DFT results

optB88-vdW//rev-vdW-DF2 run on SiH3CH3 on the Si-terminated (110) surface of Mo3Si precovered with 5.9 I/nm², cell cross-section 1.35 nm^2 (remark: a rough estimate, and no saddle; the path's top lies elsewhere) finished: energy to press the molecule through the layer, relative to the gas = 1.27 eV
rev-vdW-DF2 run on MoI4 adsorbed on Si-terminated tetragonal MoSi2(112) precovered with 8.1 Cl per nm², 1.24 nm² cell (remark: the layer has a lower arrangement that the search missed; may include a further rebuilding of the surface; a rough estimate, and no saddle; the path's top lies elsewhere) finished: energy to press the molecule through the layer, relative to the gas = 0.63 eV
RPBE//rev-vdW-DF2 run on Rh(MeCp)(chd) adsorbed on Rh(211) precovered with 7.9 NH per nm², 1.78 nm² cell, chd: 1,3-cyclohexadiene (remark: a rough estimate, and no saddle) finished: energy to press the molecule through the layer, relative to the gas = 1.75 eV
rev-vdW-DF2 run on SiH3N(CH3)2 on the Si-terminated (10-12) surface of NbSi2 precovered with 9.1 Cl/nm², cell cross-section 1.53 nm^2 (remark: the layer has a lower arrangement that the search missed; the search may have missed a lower arrangement of the layer; may include a further rebuilding of the surface; a rough estimate, and no saddle; the path's top lies elsewhere) finished: energy to press the molecule through the layer, relative to the gas = 0.44 eV
optB88-vdW//rev-vdW-DF2 run on Al(C2H5)3 adsorbed on Al-terminated RuAl(100) precovered with 2.5 Me-amd per nm², 1.61 nm² cell, Me-amd: N,N'-dimethylacetamidinate (remark: a rough estimate, and no saddle; the path's top lies elsewhere) finished: energy to press the molecule through the layer, relative to the gas = 0.05 eV
r2SCAN+rVV10//rev-vdW-DF2 run on SiH3CH3 adsorbed on Ru/Si-terminated CsCl-type RuSi(110) precovered with 8.2 CH3 per nm², cell cross-section 0.97 nm^2 (remark: a rough estimate, and no saddle; the path's top lies elsewhere) finished: energy to press the molecule through the layer, relative to the gas = 0.45 eV
rev-vdW-DF2 run on Si3H8 adsorbed on Si-terminated TaSi2(10-12) precovered with 7.9 CH3O per nm², 1.53 nm² cell (remark: the layer has a lower arrangement that the search missed; the search may have missed a lower arrangement of the layer; may include a further rebuilding of the surface; a rough estimate, and no saddle; the path's top lies elsewhere) finished: energy to press the molecule through the layer, relative to the gas = 2.13 eV